Calculated properties

zinc-blende BeTe (-2.25% axial strain along [110] at fixed cross-section) was studied in HSE06, where its lowest optical phonon at the zone centre (negative if imaginary) equals 482.4 cm⁻¹.

SnN<sub>2</sub> [Pa-3, no. 205] was studied in r2SCAN, where its lowest optical phonon at the zone centre (negative if imaginary) equals 154.1 cm⁻¹, its mean lattice thermal conductivity at 300 K equals 56.64 W/(m K) and its mean lattice thermal conductivity at 300 K with a single isotope of each element equals 64.16 W/(m K).

Within SOGGA, AlIn<sub>3</sub>As<sub>4</sub> [R3m, no. 160] is found to have a lowest optical phonon at the zone centre (negative if imaginary) of 35.63 cm⁻¹.

Within r2SCAN, TaZrCrRu [P4mm] is found to have a lowest optical phonon at the zone centre (negative if imaginary) of 116.6 cm⁻¹.